Computed values

## K3TaSe2Po2 [Fmm2], I substituting for Po, 1 in 8
r²SCAN+D3(BJ) results
total spin magnetic moment of the cell: 1 μ_B
maximum spin magnetic moment on a single atom: 0.547 μ_B

## CsAcSSe [R3m], neutral Cu interstitial, 28-atom cell
TASK results
remark: doubtful
total spin magnetic moment of the cell: 0.249 μ_B
maximum spin magnetic moment on a single atom: 0.013 μ_B

## HMnNiO3 [Cmc21], neutral Mn vacancy, 24-atom cell
DFT-PBEsol results
total spin magnetic moment of the cell: 3 μ_B
maximum spin magnetic moment on a single atom: 2.430 μ_B

## IrLiNa2Cl6 [R3, rhombohedral], neutral Cl vacancy (site 1 of 2), supercell of 40 atoms
DFT-PBEsol results
total spin magnetic moment of the cell: 1 μ_B
maximum spin magnetic moment on a single atom: 0.528 μ_B

## alpha-WO3 [P4/ncc, tetragonal], In substituting for W, 1/8 substitution
DFT-PBEsol results
remark: doubtful: the run may have ended in a false, metastable or unconverged electronic or spin state
total spin magnetic moment of the cell: 0.000 μ_B
maximum spin magnetic moment on a single atom: 0.000 μ_B

## Ga2CaSiN4 [I-42m, tetragonal], neutral Si vacancy, supercell of 32 atoms
MGGAC results
total spin magnetic moment of the cell: 4.004 μ_B
maximum spin magnetic moment on a single atom: 0.620 μ_B

## pyrite-type MgO2, Al substituting for Mg, 1/16 substitution
r²SCAN+D3(BJ)-ATM results
total spin magnetic moment of the cell: 1 μ_B
maximum spin magnetic moment on a single atom: 0.071 μ_B

## Ba3MgFe2O9 [P-3m1], neutral O vacancy (next to 2 Fe), 30-atom cell
WC results
total spin magnetic moment of the cell: 0.000 μ_B
maximum spin magnetic moment on a single atom: 2.954 μ_B